Computed values

1. MgSc2TaN4 in P2/m, neutral N vacancy defect (next to 2 Mg, 3 Sc and 1 Ta), relative to the pure elements, supercell of 32 atoms: r2SCAN E_form 4.10 eV
2. In6P2AsSb3 in Pmm2, neutral In vacancy defect (site 1 of 6), relative to the pure elements, supercell of 24 atoms: r2SCAN E_form 4.36 eV
3. BaCa2LaNi in P4/mmm, neutral La-on-Ba antisite, relative to the pure elements, supercell of 30 atoms: vdW-DF2 E_form 0.28 eV
4. BaLaAl2Ge2 in P-3m1, neutral La vacancy, 54-atom cell, from the pure elements: LAK (remark: doubtful: it includes the strain energy of another functional's geometry) E_form 3.58 eV
5. GaAl6P6As in R3m, neutral F at an interstitial site, relative to the pure elements, supercell of 42 atoms: HSE06 (remark: doubtful: it includes the strain energy of another functional's geometry) E_form -1.58 eV
6. Hf4TaNb3N8 in Pm, neutral Ta-on-Nb antisite (site 1 of 3), relative to the pure elements, supercell of 32 atoms: r2SCAN E_form 0.11 eV
7. Y2Sc4Ge3O2 in I4/mmm, neutral H at an interstitial site, relative to the pure elements, supercell of 33 atoms: PBEsol E_form -0.56 eV
8. In4AlP2Sb3 in P1, neutral H interstitial, 30-atom cell, from the pure elements: MACE-MPA-0 (machine-learned potential) E_form 0.47 eV
9. Pt5S4Se6 in P-3m1, neutral Pt interstitial, 60-atom cell, from the pure elements: rev-vdW-DF2 (remark: doubtful: it includes the strain energy of another functional's geometry) E_form 1.65 eV
10. Nb2Mo3Si10 in Fmmm, neutral Mo-on-Nb antisite, relative to the pure elements, supercell of 45 atoms: PBEsol E_form -0.11 eV
11. In5AlAsSb5 in Cm, neutral Sb vacancy defect (site 3 of 5), relative to the pure elements, supercell of 36 atoms: optB88-vdW (remark: doubtful: it includes the strain energy of another functional's geometry) E_form 2.26 eV
12. BiTaO4 in Pnc2, neutral Ta vacancy, 24-atom cell, from the pure elements: LDA (remark: doubtful: it includes the strain energy of another functional's geometry) E_form 14.59 eV